dissociation of adsorbed CCN into adsorbed CN and adsorbed C on the Si-terminated (112) surface of tetragonal MoSi2 was studied in harmonic transition-state theory on optB88-vdW//rev-vdW-DF2 (remark: the same calculation in rev-vdW-DF2 missed its lab check on barriers), where its 200 °C forward rate constant, log10(k/s⁻¹) equals -4.5, its 300 °C forward rate constant, log10(k/s⁻¹) equals -1.4 and its 400 °C forward rate constant, log10(k/s⁻¹) equals 0.9.
Within harmonic transition-state theory on rev-vdW-DF2, the reaction cyclo[CH2CH2CH2CHCHCH]* → chd* + H* on Si-terminated tetragonal WSi2(112) (chd: 1,3-cyclohexadiene) (remark: this method missed its lab check on barriers; the barrier may be too low, as DFT didn't follow the whole path) is found to have a 200 °C forward rate constant, log10(k/s⁻¹) of 5.6, a 300 °C forward rate constant, log10(k/s⁻¹) of 6.8, a 400 °C forward rate constant, log10(k/s⁻¹) of 7.6 and a log10 of the reverse rate constant in s⁻¹ at 300 °C, per site at unit coverages of 2.8.